1. α-cristobalite SiO₂(101) with 4.9 single Si-OH groups per nm², reaction O-Hf(MeCp)2(OMe)* + H2O → O-Hf(MeCp)(OH)(OMe)* + MeCpH (co-reactant's ligand exchange; following O-H* + Hf(MeCp)2Me(OMe) → O-Hf(MeCp)2(OMe)* + CH4; the grafted Hf is bonded to one O of the surface), 1.63 nm² simulation cell: rev-vdW-DF2//r²SCAN+rVV10 (remark: not checked against measurements) adsorption energy before reaction (negative if bound) -0.70 eV, reaction energy (from the separated reactants to the separated products) 0.23 eV, reaction energy (from the separated reactants to the separated products, at the best site found) -0.20 eV, reaction energy (from the separated reactants to the adsorbed products, before desorption) -0.38 eV, desorption energy of the gaseous product 0.61 eV
2. biaxially strained (+1.5%) clean Si(001)-(2×1), reaction Si2H6(g) → SiH3* + SiH3* (dissociative adsorption; the two halves go to the two atoms of one dimer) at whichever two nearby dimer atoms give the lowest path (bare Si and bare Si), 2.44 nm² simulation cell: RPBE//r²SCAN+rVV10 (remark: not checked against measurements) adsorption energy before reaction (negative if bound) 0.04 eV, reaction energy (from the separated reactants to the product) -1.83 eV